Computed values

(010)-oriented Au3InSbBi surface [P21/m, no. 11], film thickness 8.2 Å
functional: GAM
remark: doubtful: it includes the strain energy of another functional's geometry
surface formation energy: 0.07 J/m^2

FrAuSe [Cmcm], (100) surface, 14.6 Å film
functional: r2SCAN
surface formation energy: 0.16 J/m^2

(11-20)-oriented AlFeCu2O4 surface [P-3m1, no. 164], film thickness 5.6 Å
functional: PET-OMat-S (machine-learned potential)
surface formation energy: 1.05 J/m^2

(11-20)-oriented Cu4ScP2 surface [R-3m, no. 166], film thickness 3.9 Å
functional: LDA
remark: doubtful: it includes the strain energy of another functional's geometry
surface formation energy: 1.57 J/m^2